Sc2Ag2CrW3O16 (No. 115) was studied in r²SCAN (remark: doubtful), where its effective mass of electrons equals 5.71 m0.
Within r²SCAN, InGaAl8As4Sb6 (No. 6) is found to have an effective mass of electrons of 0.10 m0.
Within WC, SrMgZn2F8 (No. 65) is found to have an effective mass of electrons of 0.50 m0.
CdZn2STe2 (I-4m2) was studied in rMS-RPBEl, where its effective mass of electrons equals 0.10 m0.